At the LDA level, Si-doped wurtzite Al0.75Sc0.25N with Si on 6.25% of cation sites and charge-compensating vacancies on 2.08% of cation sites ((0001) film, 0% biaxial strain, Al32Sc12Si3N48 SQS cell, homogeneous polarization switching via the h-BN-like structure) (remark: the same calculation in r2SCAN+rVV10 missed its lab check; real films switch at far lower fields) shows an intrinsic coercive field for forward switching, from the steepest slope of the energy path of 24.0 MV/cm and a backward-switching intrinsic E_c, from the steepest gradient of the energy–polarization path of 24.6 MV/cm. At the PBEsol level, polar Pca2₁ HfO2 with cation-site fractions of 6.25% Y and 6.25% Nb ((001) thin film, in-plane biaxial strain 0%, one Hf28Y2Nb2O64 quasirandom supercell, homogeneous ferroelectric switching with the path passing through the tetragonal polymorph) (remark: the same calculation in r2SCAN+rVV10 missed its lab check; real films switch at far lower fields) shows an intrinsic coercive field for forward switching, from the steepest slope of the energy path of 14.5 MV/cm and a backward-switching intrinsic E_c, from the steepest gradient of the energy–polarization path of 15.5 MV/cm. According to PBEsol, Pca2₁ HfO2 with 6.25% Lu on cation sites, compensated by vacancies on 1.56% of O sites ((111) layer under equibiaxial strain of +2%, one Hf30Lu2O63 special quasi-random cell, domain-wall-free switching through Pbcm with oxygen displaced across the cation layers) (remark: the same calculation in r2SCAN+rVV10 missed its lab check; real films switch at far lower fields) has an intrinsic coercive field for forward switching, from the steepest slope of the energy path of 20.4 MV/cm and a backward-switching intrinsic E_c, from the steepest gradient of the energy–polarization path of 19.3 MV/cm. According to r2SCAN+rVV10, wurtzite-type GaN with beryllium substituted on 25% and tin on 25% of the cation sites (zero stress, one Ga24Be12Sn12N48 SQS supercell, coherent switching path through the planar layered-hexagonal structure) (remark: this method missed its lab check; real films switch at far lower fields) has an intrinsic coercive field for forward switching, from the steepest slope of the energy path of 31.0 MV/cm and a backward-switching intrinsic E_c, from the steepest gradient of the energy–polarization path of 30.0 MV/cm.